{"formula": "palladium ditelluride", "sg": "No. 62", "case": "Br incorporated on the Te sublattice (BrTe) (site 2 of 2), 1 in 16", "xc": "rev-vdW-DF2", "remark": "doubtful: it includes the strain energy of another functional's geometry", "substitutional energy [eV]": -0.07}
{"formula": "InGaAlSb3", "sg": "No. 38", "case": "Zn incorporated on the Al sublattice (ZnAl), 1 in 4", "xc": "DFT-r2SCAN", "substitutional energy [eV]": 0.07}
{"formula": "CdHg6SeTe6", "sg": "No. 44", "case": "In incorporated on the Hg sublattice (InHg) (site 1 of 3), 1 in 12", "xc": "DFT (LDA)", "remark": "doubtful: it includes the strain energy of another functional's geometry", "substitutional energy [eV]": 0.19}
{"formula": "YGeS", "sg": "I4/mmm", "case": "In substituting for Ge, 1 in 10", "xc": "DFT-PBEsol", "substitutional energy [eV]": 0.34}
{"formula": "ScZr9In2", "sg": "No. 123", "case": "Cd incorporated on the In sublattice (CdIn), 1 in 8", "xc": "OFR2", "remark": "doubtful: it includes the strain energy of another functional's geometry", "substitutional energy [eV]": 0.72}
{"formula": "Ni3Sn", "sg": "P63/mmc", "case": "Sb substituting for Sn, 1 in 6", "xc": "TM", "remark": "doubtful: it includes the strain energy of another functional's geometry", "substitutional energy [eV]": 0.08}
{"formula": "RbH2SeI", "sg": "Pmma", "case": "K substituting for Rb, 1 in 8", "xc": "BLYP", "remark": "doubtful: it includes the strain energy of another functional's geometry", "substitutional energy [eV]": 0.03}
{"formula": "HfZr4TiN6", "sg": "No. 6", "case": "C incorporated on the N sublattice (CN) (next to 2 Ti and 4 Zr), 1 in 12", "xc": "DFT-HSE06", "substitutional energy [eV]": 1.26}
{"formula": "Pb2SSe", "sg": "No. 6", "case": "Br incorporated on the S sublattice (BrS) (site 2 of 3), 1 in 6", "xc": "DFT-r2SCAN", "remark": "doubtful: it includes the strain energy of another functional's geometry", "substitutional energy [eV]": 0.05}
{"formula": "MoCu3Se4", "sg": "No. 215", "case": "P incorporated on the Se sublattice (PSe), 1 in 16", "xc": "BEEF-vdW", "remark": "doubtful: it includes the strain energy of another functional's geometry", "substitutional energy [eV]": -0.18}
{"formula": "CdZn7S6Se2", "sg": "No. 1", "case": "Te incorporated on the Se sublattice (TeSe) (next to 4 Zn), 1 in 4", "xc": "DFT-PBEsol", "substitutional energy [eV]": 0.87}
{"formula": "CrTi3C2N2", "sg": "No. 99", "case": "P incorporated on the C sublattice (PC) (next to 1 Cr and 5 Ti), 1 in 8", "xc": "DFT-r2SCAN", "remark": "doubtful: it includes the strain energy of another functional's geometry", "substitutional energy [eV]": 1.95}
{"formula": "In6NP4As", "sg": "No. 156", "case": "Sn incorporated on the In sublattice (SnIn) (site 2 of 6), 1 in 18", "xc": "vdW-DF3-opt2", "remark": "doubtful: it includes the strain energy of another functional's geometry", "substitutional energy [eV]": 0.53}
{"formula": "Mg3La2Zn3", "sg": "No. 160", "case": "Ga incorporated on the Zn sublattice (GaZn) (site 1 of 3), 1 in 12", "xc": "PET-OMat-S (machine-learned potential)", "substitutional energy [eV]": -0.35}
{"formula": "δ-Al3Ni2", "sg": "P-3m1", "case": "Bi substituting for Al (6-fold site), 1 in 18", "xc": "PET-OMat-S (machine-learned potential)", "substitutional energy [eV]": 2.63}
{"formula": "U2Ir2In", "sg": "No. 127", "case": "Sn incorporated on the In sublattice (SnIn), 1 in 6", "xc": "DFT-r2SCAN", "remark": "doubtful: it includes the strain energy of another functional's geometry", "substitutional energy [eV]": -0.20}
{"formula": "zinc-blende ZnSe", "sg": "F-43m", "case": "B substituting for Zn, 1 in 16", "xc": "DFT-HSE06", "remark": "doubtful: it includes the strain energy of another functional's geometry", "substitutional energy [eV]": 4.26}
{"formula": "BaCaCdSb2", "sg": "No. 36", "case": "Hg incorporated on the Cd sublattice (HgCd), 1 in 6", "xc": "DFT-PBEsol", "substitutional energy [eV]": 0.15}
{"formula": "LiSr2Fe2N3", "sg": "No. 15", "case": "Co incorporated on the Fe sublattice (CoFe), 1 in 8", "xc": "DFT-HSE06", "substitutional energy [eV]": 0.25}
{"formula": "RbGaBiH", "sg": "P3m1", "case": "Sn substituting for Bi, 1 in 9", "xc": "PET-OMAD-S (machine-learned potential)", "substitutional energy [eV]": 0.58}
{"formula": "palladium monoselenide", "sg": "No. 84", "case": "Hf incorporated on the Pd sublattice (HfPd) (site 1 of 3), 1 in 16", "xc": "AM05", "remark": "doubtful: it includes the strain energy of another functional's geometry", "substitutional energy [eV]": -2.26}
{"formula": "Ca4Ag2ZnGa", "sg": "No. 166", "case": "Au incorporated on the Ag sublattice (AuAg), 1 in 8", "xc": "MACE-MPA-0 (machine-learned potential)", "substitutional energy [eV]": -0.93}
{"formula": "RbKPdBr4", "sg": "No. 47", "case": "Na incorporated on the Rb sublattice (NaRb), 1 in 8", "xc": "AM05", "substitutional energy [eV]": 0.89}
{"formula": "TaNb2MoC2", "sg": "No. 156", "case": "Si incorporated on the C sublattice (SiC) (next to 6 Nb), 1 in 8", "xc": "DFT-HSE06", "substitutional energy [eV]": 3.88}
{"formula": "In6P5As", "sg": "No. 115", "case": "Sb incorporated on the P sublattice (SbP) (site 2 of 3), 1 in 10", "xc": "DFT (LDA)", "remark": "doubtful: it includes the strain energy of another functional's geometry", "substitutional energy [eV]": 0.50}
{"formula": "Cs3CdBr5", "sg": "No. 140", "case": "Zn incorporated on the Cd sublattice (ZnCd), 1 in 4", "xc": "MACE-MPA-0 (machine-learned potential)", "substitutional energy [eV]": -0.24}
{"formula": "CdSn3Se4", "sg": "No. 123", "case": "Ge incorporated on the Sn sublattice (GeSn) (site 2 of 2), 1 in 12", "xc": "DFT-HSE06", "remark": "doubtful: it includes the strain energy of another functional's geometry", "substitutional energy [eV]": 0.21}
{"formula": "SnGe9Si2", "sg": "No. 115", "case": "In incorporated on the Sn sublattice (InSn), 1 in 4", "xc": "PET-OMAD-S (machine-learned potential)", "substitutional energy [eV]": 0.22}
{"formula": "SrAg4Zn", "sg": "P-6m2", "case": "Pd substituting for Ag (8-fold site), 1 in 24", "xc": "r²SCAN-L", "remark": "doubtful: it includes the strain energy of another functional's geometry", "substitutional energy [eV]": -0.62}
{"formula": "Co2B", "sg": "I4/mcm", "case": "Na substituting for Co, 1 in 16", "xc": "r²SCAN+rVV10", "substitutional energy [eV]": 3.43}
{"formula": "Na5PuO6", "sg": "No. 12", "case": "S incorporated on the O sublattice (SO) (site 1 of 2), 1 in 18", "xc": "DFT-r2SCAN", "remark": "doubtful: it includes the strain energy of another functional's geometry", "substitutional energy [eV]": 2.89}
{"formula": "Ba2ZnO3", "sg": "C2/c", "case": "S substituting for O (site 3 of 4), 1 in 12", "xc": "DFT-r2SCAN", "substitutional energy [eV]": 1.77}